First-principles data

TlSbTeO6 (Imma) / r2SCAN+rVV10 / shear modulus G: 86 GPa / elastic modulus: 213 GPa
Ti₆Ta₂CN₇ (R-3m) / DFT-r2SCAN / shear modulus G: 196 GPa / elastic modulus: 483 GPa
SrGaSn (P3m1) / DFT (LDA) / shear modulus G: 33 GPa / elastic modulus: 79 GPa
BeAlSiO₃N (Pca2₁) / DFT-r2SCAN / shear modulus G: 78 GPa / elastic modulus: 187 GPa
Se₈S (C2) / DFT-r2SCAN / shear modulus G: 7 GPa / elastic modulus: 18 GPa
AlMoO₂(OH)₂ (P2₁) / r2SCAN+U / shear modulus G: 99 GPa / elastic modulus: 245 GPa
TlBiO₂ (C2/c) / DFT-r2SCAN / shear modulus G: 12 GPa / elastic modulus: 29 GPa
YScO₂S (P3m1) / DFT-r2SCAN / shear modulus G: 71 GPa / elastic modulus: 181 GPa
SrLa2C6 (P21) / DFT-r2SCAN / shear modulus G: 38 GPa / elastic modulus: 101 GPa
BeHfTe (Cmcm) / r2SCAN+rVV10 / shear modulus G: 39 GPa / elastic modulus: 95 GPa
NbVO₄ (I4₁md) / r2SCAN+U / shear modulus G: 98 GPa / elastic modulus: 257 GPa
Mg3W3Si4O10S6F2 (P1) / r2SCAN+rVV10 / shear modulus G: 40 GPa / elastic modulus: 101 GPa
silicon sesquitelluride (C2) / DFT-r2SCAN / shear modulus G: 8 GPa / elastic modulus: 20 GPa
NbRhGe (P-62m) / r2SCAN+rVV10 / shear modulus G: 88 GPa / elastic modulus: 232 GPa
InSbO4 (I41md) / DFT-r2SCAN / shear modulus G: 74.8 GPa / elastic modulus: 198 GPa
TlSbSe₂ (Fd-3m) / r2SCAN+rVV10 / shear modulus G: 25 GPa / elastic modulus: 64 GPa
PbAs₂Te₄ (C2/c) / r2SCAN+rVV10 / shear modulus G: 17 GPa / elastic modulus: 41 GPa
Y₂Sc₄SiS₅ (Cmmm) / DFT-r2SCAN / shear modulus G: 61 GPa / elastic modulus: 151 GPa
CaCo2O4 (Pnma) / r2SCAN+rVV10 / shear modulus G: 133 GPa / elastic modulus: 333 GPa
ScZr₂ (R-3m) / DFT-r2SCAN / shear modulus G: 39 GPa / elastic modulus: 100 GPa
niobium trisulphide-I (P-1) / r2SCAN+rVV10 / shear modulus G: 28 GPa / elastic modulus: 70 GPa
V₂ReMn (Fm-3m) / DFT-r2SCAN / shear modulus G: 118 GPa / elastic modulus: 285 GPa
MnPtGe (F-43m) / DFT-r2SCAN / shear modulus G: 27 GPa / elastic modulus: 76 GPa
PdGaO2 (P63/mmc) / DFT-r2SCAN / shear modulus G: 80 GPa / elastic modulus: 210 GPa
ordered MoTe₁.₅Se₀.₅ (Pm) / r2SCAN+rVV10 / shear modulus G: 27 GPa / elastic modulus: 67 GPa
BaC₇ (Cmmm) / DFT-r2SCAN / shear modulus G: 81 GPa / elastic modulus: 203 GPa
In5SnO6(OH)6 (P1) / DFT-r2SCAN / shear modulus G: 65 GPa / elastic modulus: 168 GPa
CuAu-I ordered In₀.₅Ga₀.₅As / r2SCAN+rVV10 / shear modulus G: 36 GPa / elastic modulus: 91 GPa
Ca₆CBi₂ (P-3m1) / DFT-r2SCAN / shear modulus G: 15 GPa / elastic modulus: 40 GPa
Ni₂Rh₃O₈ (R-3m) / r2SCAN+U / shear modulus G: 46 GPa / elastic modulus: 121 GPa
Ni2PtSn4 (R-3m) / DFT-r2SCAN / shear modulus G: 52 GPa / elastic modulus: 135 GPa
Ca₂O (P4₂/mnm) / DFT-r2SCAN / shear modulus G: 26 GPa / elastic modulus: 67 GPa